- ordered CdS<sub>0.6</sub>Se<sub>0.4</sub> (C2), substitutional Ag impurity at the Cd site (Ag<sub>Cd</sub>) (site 1 of 3), on 1 of 15 sublattice sites: HSE06 calculated maximum gap around the Fermi energy 1.661 eV, calculated energy of the lowest unoccupied state relative to the highest occupied state 0.000 eV
- ordered Mg<sub>0.5</sub>Cd<sub>0.5</sub>B<sub>2</sub> (Pmmm): BLYP (remark: doubtful: it includes the strain energy of another functional's geometry) enthalpy of mixing ΔH<sub>mix</sub> from the P6/mmm end members MgB<sub>2</sub> and CdB<sub>2</sub> 25.53 meV per atom
- Fe4Ni3Pt3Cu2 (I4/mmm): r²SCAN calculated band-gap energy 0.00 eV
- Hf<sub>2</sub>VGe<sub>2</sub> (P4/mbm): mBEEF formation energy from the elements -0.64 eV per atom
- AgZn<sub>2</sub>AlS<sub>4</sub> (I-42m): r2SCAN+rVV10 calculated maximum gap around the Fermi energy 2.423 eV, calculated energy of the lowest unoccupied state relative to the highest occupied state 2.423 eV
- ZrTiPd2 (P4/mmm): r2SCAN-L near-Fermi-level density of states (DOS, window half-width ≈ 0.2 eV) 0.889 states/eV per atom, avg. Fermi velocity v<sub>F</sub> 3.765 10⁵ m/s
- Bi4Sb2Se4Te5 (P1), P substituting for Sb (next to 4 Se and 2 Te), 1 in 4: MACE-MPA-0+D3(BJ) (machine-learned potential) substitutional energy 1.09 eV
- CaNi<sub>2</sub>O<sub>5</sub> (Pmmn), substitutional Cu impurity at the Ni site (Cu<sub>Ni</sub>), on 1 of 8 sublattice sites: r²SCAN near-Fermi-level density of states (DOS, window half-width ≈ 0.4 eV) 0.259 states/eV per atom, spin polarisation in the vicinity of the Fermi level 27.71 %, net spin magnetic moment per cell 7.111 μ_B, maximum atom-resolved spin moment 0.837 μ_B
- B20 TcSi, neutral Tc vacancy (V<sub>Tc</sub>), 32-atom simulation cell: PBEsol near-Fermi-level density of states (DOS, window half-width ≈ 0.4 eV) 0.685 states/eV per atom
- YPtNi (P-62m), (10-10) surface, 17.6 Å film: r²SCAN work function φ 3.36 eV
- tetragonal Cu<sub>2</sub>CdGeSe<sub>4</sub>, (100) slab, 8.6 Å thick: r²SCAN nearest-neighbor distance averaged over all atoms 2.360 angstrom, distance between the top and bottom atomic planes of the slab 8.786 angstrom, shortest interatomic distance 2.247 angstrom
- Ca<sub>5</sub>Ge<sub>3</sub> (I4/mcm), neutral Ca vacancy (V<sub>Ca</sub>) (5-fold site), 32-atom simulation cell: HSE06 (remark: doubtful: the average over energy may be far from the value at the Fermi level itself, and can even change the other way) near-Fermi-level density of states (DOS, window half-width ≈ 0.4 eV) 0.406 states/eV per atom